Computed values

Calculations on the initial uptake of MoCl5 after the inhibitor butanal (100 Pa; a layer with a one-molecule gap in each cell wherever it stays) on Mo(110) (clean) vs. a-HfO₂ (6.7 OH nm⁻²) (precursor gas at 10 Pa) with transition-state theory on r2SCAN+rVV10 (no better than guessing on published processes) (remark: this method missed its lab check on sticking probabilities; first steps on ideal surfaces, not a film's selectivity; one patch of a glass that a learned potential made; this approach missed its lab check on selectivity; uptake on HfO2 is rough; uptake on Mo(110) is rough) yield a log10 of the ratio of the uptake rate on Mo(110) to that on HfO₂ at 250 °C of 0.0 and a log10 of the ratio of the uptake rate on Mo(110) to that on HfO₂ at 400 °C of 0.0.